Calculated properties

| compound | case | functional | remark | result |
|---|---|---|---|---|
| (V_O + 2H) defect near the interface of amorphous Al2O3 with a MoS2 monolayer | 1.5 Å into the amorphous Al2O3 from interface 1 | r2SCAN+rVV10 | one site in one model; the defect moves or rebonds away from this site; not checked against measurements | Eb relative to 2 free H atoms (positive if bound), at fixed charge q = 0 6.18 eV |
| zinc-blende Si0.5Ge0.5 | Ta atom occupying a Si lattice site (Ta_{Si}), an ordered alloy, charge 0, spin 1/2, about D2d symmetry, nucleus: Ge with 3 Si at 2.39 to 2.40 Å and 1 Ta at 2.53 Å, 2.53 Å from the atom with the most spin, mean of 4 alike | PBEsol on HSE06 geometries | the isotropic part lacks core polarization | a_iso(⁷³Ge) 10.7 MHz; anisotropic ⁷³Ge hyperfine coupling constant b (A∥ = a + 2b) 0.36 MHz |